Computed values

the product complex of the gas-phase protolysis MoHCl3 + H2 → MoH2Cl2 + HCl, triplet by ωB97M-V//ωB97X-D3(BJ) (remark: not checked against measurements) => enthalpy at 298 K with respect to the infinitely separated reactants 102.6 kJ mol⁻¹